We ran DFT-r2SCAN on an O atom (bonded to 1 In, 1 Ga and 1 Zn; 2.72 Å from the defect) at interstitial H (charge -1; as a hydroxyl; nearest metals Zn at 2.5 Å, In at 2.7 Å, In at 2.7 Å, Zn at 3.1 Å and In at 3.3 Å) in low-density amorphous InGaZnO4 (5.24 g/cm³) (remark: such values missed their lab check; a learned potential made the glass; it may ionize in a larger cell; metals trap two of the electrons, and in HSE06 such forms are almost never as stable as charge +1; includes a lasting rearrangement of the glass) and found that its oxygen-17 quadrupolar coupling C_Q is -5.20 MHz and its asymmetry ηQ of the quadrupole coupling tensor is 0.56.